DFT results

When Ca₂CrN₃ [C2/c] is calculated with HSE, the calculated band gap Eg is 1.4 eV.